Computed values

Formula & Symmetry & System & Method & Remark & Result \\
\hline
a free-standing (-111) film of 6 cation layers cut from monoclinic (P21/c) ZrO2 & - & bare, doped with 2 Gd for Zr and 1 O vacancy per 44 Å² cell, dopants in the second cation layer & one-shot HSE06 on r²SCAN+rVV10 orbitals and geometries & not checked against measurements; the k-mesh can miss a band edge; 4f levels left out & vacuum level on the side nearer the dopants minus the valence band edge energy 7.12 eV; ionization energy at the surface far from the dopants 7.19 eV; electron affinity of the surface near the dopants 2.30 eV; EA (far face) 2.36 eV; calculated E$_{gap}$ (counting any surface states) 4.83 eV \\
CF2 adsorbed on fluorinated α-Al2O3(0001), with 15.3 bridging F per nm² & - & coverage 0.73 per nm², intact & r²SCAN+rVV10 & not checked against measurements & E$_{ads}$ (negative for stable adsorption) -0.18 eV \\
CuAu-ordered GaAlAs2 & P-4m2 & interstitial Mg, an ordered alloy & HSE06 & the guest may have taken a host atom's site & closest magnesium–arsenic distance, charge state 0 2.46 Å \\
hydrolytic cleavage of the aluminum–antimony bond of the AlSb model compound Al(OH)$_{2}$(H$_{2}$O)-SbH$_{2}$ by H2O in an aqueous medium & - & neat H₂O, hydrolytic route, 3 added explicit H₂O & ωB97M-V/C-PCM//B3LYP-D4 & this method missed its lab check; includes the metal's uptake of water; the metal may hold too few waters & Gibbs energy change ΔG for forming the prereaction complex from the separated reactants at 25 °C -22.0 kJ/mol; Gibbs energy of the first transition state relative to the separated reactants (Al-Sb breaks, 25 °C) 4.5 kJ/mol; Gibbs energy of the intermediate relative to the separated reactants (with the bond broken and no new group other than water on the metal, 25 °C) -1.5 kJ/mol; G(TS2) − G(separated reactants) for H transfer at 25 °C 2.1 kJ/mol; product-complex free energy at 25 °C, referenced to the free reactants -71.2 kJ/mol \\
CH$_{3}$CH* dissociation to CH$_{2}$CH* + H* at the (111) surface of copper & - & - & r²SCAN+rVV10//rev-vdW-DF2 & not checked against measurements & ΔE of reaction with adsorbates at infinite separation -0.01 eV \\
TiSi$_{2}$ & Fddd & suspended (001)-oriented film, 0.64 nm in thickness,, axes chosen so that a < b < c, 3-atomic-layer slab, ordered nitrogen overlayer on the upper surface, coverage 5.1 atoms nm⁻², 300 K, current in the [100] direction & PBEsol on rescaled r²SCAN geometries & not checked against measurements & width-normalised ballistic conductance for a chemical potential shift of -0.2 eV 3.90 G₀/nm; width-normalised ballistic conductance for a chemical potential shift of -0.1 eV 3.69 G₀/nm; width-normalised ballistic conductance for a chemical potential shift of +0.1 eV 4.11 G₀/nm; width-normalised ballistic conductance for a chemical potential shift of +0.2 eV 4.93 G₀/nm \\
CuAl2 & I4/mcm & (110) surface, outer planes as cut: Cu2/Al/Al2/Al at depths of 0.0/0.8/2.1/3.5 Å, axes: 6.0 × 6.0 × 4.9 Å & r²SCAN+rVV10//rev-vdW-DF2 & not checked against measurements; in this method the crystal is unstable against its neighbouring phases & surface energy γ (at mid-range chemical potentials) 2.31 J/m2 \\
tetragonal (P42/nmc) Hf0.5Zr0.5O2 with Mg on 3.12% of the cation sites and compensating vacancies on 1.56% of the O sites & - & clamped to the polar phase's (111) plane at +1% biaxial strain, in its own lowest orientation, one quasi-random Zr16Hf15MgO63 cell & r²SCAN+rVV10 & this method missed its lab check; the tetragonal cell is distorted, and is tetragonal only on average & orientationally averaged static dielectric constant, clamped cell 35.6; clamped out-of-plane static dielectric constant, with the fourfold axis tilted about 55° from the normal 32.5; minimum principal static dielectric constant (clamped, constant strain) 19.7; intermediate principal low-frequency dielectric constant at constant strain, ionic plus electronic 40.9; largest eigenvalue of the static dielectric tensor at fixed strain 46.3 \\
polar orthorhombic (Pca21) ZrO2 with Sc on 6.25% of the cation sites and compensating vacancies on 1.56% of the O sites & - & (001) film at -1% biaxial strain, one quasi-random Zr30Sc2O63 cell, uniform polarization reversal through the tetragonal structure & LDA & not checked against measurements & barrier height for polarization switching 25.3 meV per formula unit; end-point energy difference of the switching path (final minus initial) at fixed dopant arrangement 4.1 meV per formula unit; half the switched polarization along c 54.4 μC/cm² \\
gaseous SnBr & - & name: tin monobromide & PBE0-D3(BJ)//ωB97X-D3(BJ) & not checked against measurements & ionisation energy (vertical) 7.17 eV; adiabatic IP 7.12 eV; vertical EA 1.29 eV; adiabatic electron affinity 1.44 eV; negative-ion vertical detachment energy 1.52 eV \\
single K adatom on a free-standing pristine 1H-WSe$_{2}$ monolayer & - & - & r²SCAN+rVV10 & this method missed its lab check & E$_{bind}$ at the most favourable binding site, free-atom reference, positive when bound 1.22 eV; penetration transition-state energy vs. free atom 7.32 eV; formation energy at the most stable site, referenced to bulk K -0.30 eV; transition-state energy for passing through the sheet, relative to bulk K 8.24 eV \\
second transition state in the aqueous cleavage of the Si-N bond of SiF3-N(SiH3)2 (a cluster model of silicon nitride) by OH⁻ with N(CH3)4⁺ & - & 3 further explicit waters, etchant at 1 mol/L, its parts already together, associative path; at this point: Si-N breaks and 2 H transfers & B3LYP-D4/C-PCM & - & d(Si–N) for the bond to the leaving group 1.973 Å; magnitude of the imaginary wavenumber 634 cm-1 \\
gaseous MnO2F⁻ & - & quartet, anion of: fluorodioxomanganese & ωB97X-D3(BJ) & a ground state's spin is unsure & Mn–O interatomic distance (central atom to ligand) 1.617 Å; Mn-F internuclear distance 1.811 Å; F-Mn-O bond angle 120 deg; O–Mn–O angle 120 deg \\
clean Ta(110) single-crystal surface & - & ordered monolayer of the phosphonic acid C12H27O3P (R-PO(OH)2 → RPO3* + H2, R = dodecyl), 4.35 molecules/nm², 1 per cell & rev-vdW-DF2 & this kind of calculation missed its lab check & monolayer thickness d between the uppermost atoms of the uncoated substrate and of the molecules, neglecting H 15.4 Å \\
fourth transition state in the aqueous cleavage of the Si-O bond of Si(NHSiH3)2(OH)-OSiH3 (a cluster model of silicon oxynitride) by water (helped by H3PO4) & - & 3 further explicit waters, etchant at 1 mol/L, associative path; at this point: Si-O breaks & ωB97M-V/SMD//B3LYP-D4 & - & Wiberg bond index of the Si–O bond to the leaving group 0.24; IAO-derived charge of the silicon center 1.82 e; partial charge on the leaving oxygen from intrinsic atomic orbital analysis -0.87 e \\
bixbyite In$_{2}$O$_{3}$ & - & substitutional F on the O site complexed with substitutional Mg on the In site, ground-state configuration in each charge state & HSE06 & the supercell may bias an open shell's anisotropy; not checked against measurements & minimum dE_f/dε over defect orientations for biaxial tensile strain in the (001) plane, q = +1, E$_{F}$ at the VBM 2 meV/%; upper bound over defect orientations of the formation energy change per unit tensile biaxial strain in the (001) plane, charge +1, Fermi level at VBM 40 meV/%; minimum ∂E$_{form}$/∂ε over orientations, uniaxial tension along [110] with lateral relaxation, charge state +1, Fermi level at E$_{v}$ -2 meV/%; maximum strain derivative of the defect formation energy over orientations, uniaxial tension along [110], charge state +1, Fermi level at the VBM 14 meV/% \\
Si(110):H, one H on each top Si atom, after substituting Cl for 4.8 H per nm² & - & reaction H(surface) + 1/2 Cl2(g) → Cl(surface) + 1/2 H2(g), cell area 1.25 nm² & HSE06//r²SCAN+rVV10 & r2SCAN+rVV10 missed its lab check on metals & mean ΔE$_{rxn}$ from zero up to this coverage -1.55 eV \\
α-Ti & - & interstitial B diffusion, path: the lowest for long-range travel within one plane & PBEsol & - & migration barrier E$_{m}$ 1.02 eV \\
Si_Al at the Σ5 (310)[001] STGB in L1₂ Al$_{3}$Sc & - & solute replacing Al at 0.4 Å from the GB plane, coverage of 1 atom per 1.06 nm² & r2SCAN & not checked against measurements & segregation energy from substitutional solution in the Al$_{3}$Sc bulk (negative when the solute is bound) -0.35 eV \\
rutile TiO2 & - & (100) film at +0.5% biaxial strain, space group C2, the ideal rutile cell's axes & PBEsol & the same calculation in r2SCAN+rVV10 missed its lab check; its symmetry isn't settled; r2SCAN+rVV10 missed a lab check of how strain shifts anatase's soft mode; undoped rutile TiO2 comes out much too soft & frequency of the soft mode polarized along a 114 cm-1; wavenumber of the soft transverse optical phonon polarised along b 84 cm-1; frequency of the c-polarised soft phonon 62 cm-1; soft-mode share of the a-axis lattice permittivity 0.82; relative contribution of the soft mode to the lattice dielectric constant along b 0.16; fraction of the c-axis ionic permittivity due to the soft mode 0.98 \\
low quartz (SiO$_{2}$) & - & substitutional C on the Si site complexed with substitutional N on the O site, charge -1, C1 symmetry, local vibrational mode: the 3rd highest of 4, in a phonon gap & PBEsol at r²SCAN's lattice & its lab check passed, but had no case like this; the structure may be metastable in r2SCAN & harmonic frequency ω 957 cm-1 \\
a bilayer of WSSe (S-W-Se from the bottom) on MoSSe (S-Mo-Se from the bottom) in AbA CaC stacking & - & sites lettered from the bottom, anions in capitals, strained to a common lattice & r²SCAN+rVV10 & not checked against measurements & Γ-point valence band edge referenced to the upper vacuum level -4.630 eV; contribution of layer 1 from the bottom to the valence band maximum 80 %; contribution of layer 2 from the bottom to the valence band maximum 20 %; K-valley conduction band edge E$_{c}$ relative to the vacuum level on the upper side -3.463 eV; fraction of the CBM probability density in layer 1 from the bottom 0.00 %; fraction of the CBM probability density in layer 2 from the bottom 100 % \\
V_O in amorphous In-Ga-Zn-O (In:Ga:Zn = 2:3:1 at. ratio) & - & 174-atom supercell, sample 3, E$_{F}$ at the CBM, referenced to ½O$_{2}$ & DD-PBE0 & a learned potential made the glass; not checked against measurements & formation energy of the most favorable site in the +2 charge state 3.08 eV; formation energy of the most favorable site in the 0 charge state 2.37 eV \\
wurtzite GaN with La on 16.7% of the cation sites & - & (0001) film at +1% biaxial strain, one quasi-random Ga40La8N48 cell, single domain & r²SCAN+rVV10 & not checked against measurements & stiffness matrix element C11 251 GPa; stiffness matrix element C12 116 GPa; stiffness matrix element C13 99 GPa; stiffness matrix element C33 279 GPa; stiffness matrix element C44 68 GPa \\
F-doped silicon oxide (SiOF) with 7 at.% F (amorphous Si$_{36}$F$_{8}$O$_{68}$ model) & - & one Kr atom, lowest-energy solute site in one amorphous cell, centred 3.07 Å from the nearest atom of the solute-free host, minimum solute–host separation r(Kr–F) = 3.13 Å & rev-vdW-DF2 on r²SCAN+rVV10 geometries & not checked against measurements; the glass is a bond-switching model & E$_{sol}$ (vs. free gas, < 0 if bound) -0.28 eV \\
amorphous indium gallium zinc oxide with an atomic ratio of In:Ga:Zn = 4:2:3 & - & O atom (bonded to 4 In at 2.09 to 2.22 Å), quenched structure 5, no defects & r2SCAN & such values missed their lab check; a learned potential made the glass & ¹⁷O C_Q 2.54 MHz; quadrupole asymmetry parameter η 0.55 \\
clean (110) facet of W & - & reaction HfCp(NMe2)3 → C11H22HfN3* + H* (by C-H scission; HfCp(NMe2)3 = (cyclopentadienyl)tris(dimethylamido)hafnium), A = 1.13 nm², P = 10 Pa & transition-state theory on r²SCAN+rVV10 & this method missed its lab check on sticking probabilities; crowded by its periodic images; the adsorbed molecule has a nearly broken bond & Arrhenius activation energy of the surface reaction starting from the adsorbed state at 250 °C 0.94 eV; log10 of the pre-exponential factor for the reaction from the adsorbed state in s⁻¹ at 250 °C 10.8; log10 of the forward rate constant from the adsorbed state (s⁻¹) at 250 °C 1.7 \\
ilmenite-type NaNbO3 & - & stress-free & r²SCAN+rVV10 & not checked against measurements; the ilmenite-type cell's phonons weren't tested & energy with the perovskite phase taken as zero 44.8 meV per formula unit \\
reaction HCl* → Cl* + H* on Ni/Si-terminated NiSi(111) precovered with 2.6 Si per nm² & - & A = 1.16 nm² & harmonic transition-state theory on r²SCAN+rVV10//rev-vdW-DF2 & the same calculation in rev-vdW-DF2 missed its lab check on clean surfaces' barriers & log10 of the forward rate constant in s⁻¹ at 200 °C 10.3; log10 of the forward rate constant in s⁻¹ at 300 °C 10.5; log10 of the forward rate constant in s⁻¹ at 400 °C 10.7; log10(k$_{rev}$/s⁻¹) at 300 °C, per site at unit coverages -1.5; log10 of the reaction probability per gas-surface collision at 300 °C -1.4 \\
amorphous In-Ga-Zn oxide (In:Ga:Zn = 1:2:1) & - & O atom (bonded to 1 In and 2 Ga; to 1 In and 3 Ga without the defect; 3.90 Å from the defect) at an O vacancy (charge +2; the missing O was bonded to 1 In and 2 Ga; nearest metals In at 1.8 Å, Ga at 1.9 Å, Ga at 2.2 Å, Ga at 3.5 Å and Zn at 3.7 Å) & HSE06 on r²SCAN geometries & such values missed their lab check; a learned potential made the glass; includes a lasting rearrangement of the glass & ¹⁷O C_Q 5.84 MHz \\
amorphous indium gallium zinc oxide with an atomic ratio of In:Ga:Zn = 4:1:1 & - & In atom (neighbours O at 2.03, 2.06, 2.11, 2.18 and 2.28 Å; nearest metal Ga at 3.30 Å; 2.76 Å from the defect) at interstitial H (charge +1; as a hydroxyl; nearest metals In at 2.7 Å, Ga at 2.7 Å, In at 2.7 Å, In at 2.8 Å and In at 2.9 Å) & LAK ΔSCF on r²SCAN geometries & not checked against measurements; a learned potential made the glass; without the cell's charged background, about 0.2 eV higher per unit of positive charge & In 3d core-level shift (CLS) from the mean In binding energy in the pristine film 0.51 eV \\
aqueous conversion of [Zr(C2H3O2)(OH)(H2O)6]²⁺ (dodecahedral, singlet, ligand bound by 1 carboxyl O) to [Zr(C2H3O2)(OH)(H2O)4]²⁺ (pentagonal bipyramidal, singlet, ligand bound by 2 carboxyl O) & - & balanced by liquid water; ligand, in any protonation state: acetate & ωB97M-V/SMD//B3LYP-D4 with no outer waters & not checked against measurements & ΔG° at 25 °C -21.2 kJ/mol \\